At the DFT-HSE06 level, ditin trioxide (Sn2O3) in No. 14 shows a theoretical smallest direct gap of 2.323 eV.
According to DFT-PBEsol, MgCrTeO6 in P312 (remark: doubtful) has a mean distance to the nearest neighbour of 1.935 Å, a lattice constant c of 4.500 Å and a mean distance from the Cr site to its 6 nearest neighbours of 1.904 Å.
At the PET-OMat-S (machine-learned potential) level, Rb3AuBr2 in No. 139 shows a shear modulus (Hill average) of 5.50 GPa, a Young's modulus (Hill average) of 13.99 GPa, an elastic constant C11 of 17.32 GPa, an elastic constant C12 of 10.09 GPa, an elastic constant C13 of 3.35 GPa and an elastic constant C33 of 23.66 GPa.
According to r²SCAN+rVV10, Mg2IrCu3 in No. 166 has a volume of 14 Å³ per atom.
According to DFT-HSE06, Sn2Cd3S2Te3 in C2/m (on the lattice of Sn2Ge3S2Te3) has a density of states within about 0.2 eV of the Fermi level of 0.061 states/eV per atom.
According to DFT-PBEsol, Sc6Sn2N in No. 164 has a density of states within about 0.2 eV of the Fermi level of 1.238 states/eV per atom, a shear modulus (Hill average) of 54.55 GPa, a Young's modulus (Hill average) of 134.7 GPa, an elastic constant C11 of 162.6 GPa, an elastic constant C12 of 48.75 GPa and an elastic constant C13 of 45.06 GPa.
At the SevenNet-l3i5+D3(BJ) (machine-learned potential) level, As3SbSe2Te4 in R3m shows a formation energy of -0.1 eV per atom.
At the DFT-HSE06 level, InGa2P2As in No. 8 (on the lattice of InGa2P2Sb) shows a theoretical smallest direct gap of 1.126 eV.
At the DFT (LDA) level, Sc3NiGa3Ge2 in P-62m shows a formation energy of -0.8 eV per atom.
According to DFT (LDA), MgLu2HfO6 in R-3 has a theoretical smallest direct gap of 4.185 eV.
At the DFT-PBEsol level, HfNbMo2 in Fm-3m shows an electron-phonon coupling constant λ of 0.644 and an electrons' mean free path at 300 K of 5.564 nm.
At the r²SCAN+SOC level, Hf4RuAlC2 in No. 187 shows a formation energy of -0.7 eV per atom.
At the HISS level, Mn2RuC6As6 in P-31m shows a theoretical band gap of 0.7 eV.
At the DFT-PBEsol level, Al6P5As in P-4m2 shows a static dielectric constant of 11.
According to DFT-r2SCAN, Li3Te2 in No. 164 has a formation energy of -0.9 eV per atom.
According to HSE12s, Hf2MnAu in P4/mmm (on the lattice of Hf2MoAu) has a theoretical band gap of 0.0 eV.